| Formula | System | Functional | Remark | Result |
|---|---|---|---|---|
| clean (-111)-oriented slab of monoclinic ZrO2 | etch step *ZrCl + *O + HCl(g) → *ZrCl-Cl + *O-H, where Cl is shared with Zr (HCl splitting its H-Cl bond; once the site has reacted with 1 HCl), 1.33 nm² supercell | r2SCAN+rVV10 | not checked against measurements; a barrierless path may exist; a higher saddle may lie on the way; no saddle was found | activation barrier (from the start of the path) 0.29 eV |
| TiN(001)/HfO2(010)/TiN(001) heterostructure with HfO2 in the monoclinic phase | Ti atom (bonded to 5 N at 1.97 to 2.12 Å and 1 F at 2.37 Å; bonded to the added F; 2.2 Å into the electrode from the electrode's outer plane) at interstitial F (2.3 Å into the electrode from the electrode's outer plane) in a stack | PBEsol ΔSCF on r2SCAN geometries | atoms' shifts narrowly missed their lab check; one small model of the interface; the stack has a lower, rebuilt form; includes a wider rearrangement of the stack; atoms move off their sites | core-level Ti 2p binding-energy shift (relative to the same atom without the defect) -0.16 eV; initial-state part of the Ti 2p shift (relative to the same atom without the defect) -0.25 eV; final-state (screening) part of the Ti 2p shift (relative to the same atom without the defect) 0.09 eV |